[r2SCAN+rVV10] alpha-GeSe, Sc_Ge center: QTAIM charge of the Sc atom with the defect in the +1 charge state = 1.76 e, QTAIM charge of the Sc atom with the defect in the -1 charge state = 1.67 e
[DFT-r2SCAN] trigonal NbLiO₃, Sc_Nb center (remark: this charge state isn't settled): QTAIM charge of the Sc atom with the defect in the +4 charge state = 2.10 e, QTAIM charge of the Sc atom with the defect in the +2 charge state = 2.10 e, QTAIM charge of the Sc atom with the defect in the +1 charge state = 2.08 e, QTAIM charge of the Sc atom with the defect in the -2 charge state = 2.11 e